| compound | system | theory | remark | ⁷¹Ga quadrupole coupling C_Q (eQV_zz/h) [MHz] | asymmetry parameter η of the electric field gradient tensor |
|---|---|---|---|---|---|
| low-density amorphous structure of InGaZnO4 at 5.24 grams per cubic centimetre | Ga atom (with a share of the trapped electrons; neighbours O at 1.90, 1.92 and 1.95 Å; nearest metal Zn at 2.55 Å; 1.58 Å from the defect) at an O vacancy (charge 0; the missing O was bonded to 1 Ga and 2 Zn; nearest metals Ga at 1.6 Å, Zn at 1.7 Å, Zn at 2.1 Å, Zn at 2.9 Å and Ga at 3.0 Å) | LAK on r2SCAN geometries | such values missed their lab check; a learned potential made the glass; includes a lasting rearrangement of the glass; the sign means little, as η is near 1 | -16.1 | 0.88 |